Computed values

formula; case; functional; remark; result
OH-terminated amorphous SiO₂ (4.1 OH nm⁻²); band of the symmetric Si-Cl stretch of Cl bonded to Si (one mode per cell) at the reacting site before the step O-SiHCl2* + H2O → O-SiHCl(OH)* + HCl (earlier: SiHCl3 binds at O-H and loses Cl as HCl), 1.5 nm² cell; r2SCAN+rVV10; one small patch, and a learned potential made the glass; "mean bond distance of the stretching bonds 2.051 Å; interatomic force constant along the bond axis, from the Cartesian Hessian 14.2 eV/Å²"
amorphous InGaZnO4 with 6.9 OH per nm²; band of the O-H stretch of hydrogen-bonded OH bonded to Ga and In (one mode per cell) at the reacting site before the step O-H* + O-SiH2(NHtBu)* → (O)2SiH2* + tBuNH2 (earlier: SiH2(NHtBu)2 binds at O-H and loses NHtBu as tBuNH2), 1.2 nm² cell; r2SCAN+rVV10; one small patch, and a learned potential made the glass; "mean bond distance of the stretching bonds 0.991 Å; interatomic force constant along the bond axis, from the Cartesian Hessian 36.2 eV/Å²; hydrogen-bonding distance r(H···N) 1.88 Å"
hydroxylated α-Al₂O₃(0001) surface with 15.3 bridging OH groups per nm²; band of the antisymmetric Al-O stretch of O bonded to three Al (one mode per cell) at the reacting site after the step O-SiMe3* + Al2Me6 → O-Al2Me5* + SiMe4 (earlier: SiMe3(NMe2) binds at O-H and loses NMe2 as HNMe2), 1.4 nm² cell; rev-vdW-DF2; the product may have lower forms; mean bond distance of the stretching bonds 1.795 Å
OH-terminated amorphous HfO₂ (6.7 OH nm⁻²); band of the Hf-O stretch of OH bonded to Hf (2 modes per cell), 1.2 nm² cell; PBEsol; one small patch, and a learned potential made the glass; mean bond distance of the stretching bonds 2.017 Å
dimerized Ge(100)-(2×1) slab with one Ge–SH and one Ge–H bond per dimer (all Ge–SH on the same side of the row); band of the S-H stretch of SH bonded to Ge (one mode per cell), 1.3 nm² cell; rev-vdW-DF2; -; mean bond distance of the stretching bonds 1.359 Å
otherwise H-covered Si(001)-2×1; band of the symmetric Ge-H stretch of GeH3 bonded to Sn (one mode per cell) at the reacting site after the step Ge2H6(g) → GeH3* + GeH3* (at the two atoms of one dimer (bare Si and bare Sn)), 2.4 nm² cell; r2SCAN+rVV10; the product may have lower forms; "mean bond distance of the stretching bonds 1.529 Å; interatomic force constant along the bond axis, from the Cartesian Hessian 15.8 eV/Å²"
AlN(101̄0) with OH and H coadsorbed one per site on all first-layer Al and N atoms respectively; "band of the Al-O stretch of O bonded to Al and Hf (mixed with the Hf-O stretch of O bonded to Al and Hf; one mode per cell) at the reacting site after the step O-H* + HfCl4 → O-HfCl3* + HCl, 0.9 nm² cell"; rev-vdW-DF2; the product may have lower forms; mean bond distance of the stretching bonds 1.743 Å
(0001) surface of β-Si₃N₄ bearing 6.0 NH₂ and 6.0 NH per square nanometer; band of the antisymmetric N-H stretch of weakly hydrogen-bonded NH2 bonded to Hf and Si (one mode per cell) at the reacting site before the step N-H* + N-HfCl3* → (N)2HfCl2* + HCl (earlier: HfCl4 binds at N-H and loses Cl as HCl), 1.5 nm² cell; rev-vdW-DF2; -; mean bond distance of the stretching bonds 1.023 Å
bare Ru(0001) surface; "band of the C-H stretch of CH3 bonded to C (the lower in wavenumber of 2 such; one mode per cell) at the reacting site after the step AlMe2(OiPr) → AlMe(OiPr)* + Me*, 1.0 nm² cell"; r2SCAN+rVV10; the product may have lower forms; "mean bond distance of the stretching bonds 1.103 Å; interatomic force constant along the bond axis, from the Cartesian Hessian 26.5 eV/Å²"
GaAs(110) with OH and H coadsorbed one per site on all first-layer Ga and As atoms respectively; "band of the O-H stretch of OH bonded to Ga (the higher in wavenumber of 2 such; one mode per cell) at the reacting site after the step O-H* + SiMe3(NMe2) → O-SiMe3* + HNMe2, 1.4 nm² cell"; r2SCAN+rVV10; the product may have lower forms; "mean bond distance of the stretching bonds 0.963 Å; interatomic force constant along the bond axis, from the Cartesian Hessian 49.5 eV/Å²"
bare Mo(110) surface; band of the Si-H stretch of SiH bonded to four Mo (one mode per cell) at the reacting site before the step SiH2* → SiH* + H* (earlier: SiH4 dissociates at its bond to H, then the fragment gives H to the face), 1.1 nm² cell; PBEsol; -; mean bond distance of the stretching bonds 1.501 Å